Simulation summary

Calculations on Cu3VS3Se (space group R3m) with MACE-MPA-0 (machine-learned potential) yield a lowest zone-center optical phonon frequency (negative if imaginary) of 84.21 cm⁻¹. Calculations on L12 AuCu3 with HSE yield a lowest zone-center optical phonon frequency (negative if imaginary) of 121.8 cm⁻¹. With SevenNet-l3i5 (machine-learned potential), we obtain for Ti5NbAl2C4 (space group P3m1) a lowest zone-center optical phonon frequency (negative if imaginary) of 52.46 cm⁻¹. With DFT-LDA, we obtain for TiMnRhGe (space group F-43m) (biaxial ε∥ = -0.8%, (001) plane) a lowest zone-center optical phonon frequency (negative if imaginary) of 222.3 cm⁻¹.